Computed values

Within r²SCAN, a Ni3Gd(01-15) slab in R-3m (remark: perhaps lowered by a distortion) is found to have a surface energy of 1.67 J/m².

The (100) surface of Y6Ni2Rh in Immm (no spin) was studied in r²SCAN, where its surface energy equals 1.19 J/m².

a Bi5Pd6Ca3(123) slab in Immm was studied in r²SCAN, where its surface energy equals 0.65 J/m².

a BaNi2As2O8(0001) slab in R-3 was studied in r2SCAN+U, where its surface energy equals 0.60 J/m².

a TiAsTe(011) slab in Immm was studied in r2SCAN+rVV10, where its surface energy equals 0.59 J/m².

Within r²SCAN, the (0001) surface of Ba8V7O22 in R-3m is found to have a surface energy of 0.55 J/m².

Within r²SCAN, a Mn3W2Si(11-21) slab in P6_3/mmc is found to have a surface energy of 2.59 J/m².

Within r2SCAN+rVV10, a Sn2Cd2As3P(310) slab in C2 is found to have a surface energy of 0.76 J/m².

The (01-12) surface of Na2Mg(SO4)2 in P-3 was studied in r²SCAN, where its surface energy equals 0.37 J/m².

a zircon-type ScAsO4(100) slab was studied in r²SCAN, where its surface energy equals 0.69 J/m².

an Ir7Fe5(061) slab in Cmmm was studied in r²SCAN, where its surface energy equals 2.36 J/m².

The (100) surface of Cs5AgO2Te in P4/mmm was studied in r²SCAN, where its surface energy equals 0.19 J/m².

a GaCuGeS4(121) slab in I-4 was studied in r²SCAN (remark: may be polar), where its surface energy equals 0.67 J/m².

Within r²SCAN, a Ga6Ni4Y(10-10) slab in P-6m2 (ISPIN = 1) is found to have a surface energy of 1.41 J/m².

Within r²SCAN, a Ba(BrO3)2·H2O(10-1) slab in C2/c is found to have a surface energy of 0.31 J/m².

a CrCoO4(112) slab in Cmcm was studied in r²SCAN, where its surface energy equals 0.48 J/m².

Within r²SCAN, a Ga2AgTe3I(10-1) slab in Cm (remark: may be polar) is found to have a surface energy of 0.30 J/m².

a CoFeSi(001) slab in Pnma was studied in r²SCAN, where its surface energy equals 1.89 J/m².

a Ru4Ta3Mg(112) slab in Pmmm was studied in r²SCAN, where its surface energy equals 2.38 J/m².

Within r²SCAN, a Zr2Si(101) slab in I4/mcm is found to have a surface energy of 2.10 J/m².

an α-CrCdO4(011) slab (ISPIN = 1) was studied in r²SCAN, where its surface energy equals 0.45 J/m².

Within r²SCAN, the (10-11) surface of alpha-MnAs in P63/mmc is found to have a surface energy of 0.94 J/m².

a wolframite-type MoMnO4(010) slab in P2/c was studied in r2SCAN+U, where its surface energy equals 0.48 J/m².

Within r²SCAN, a GaFeMn(10-13) slab in P6_3/mmc is found to have a surface energy of 1.66 J/m².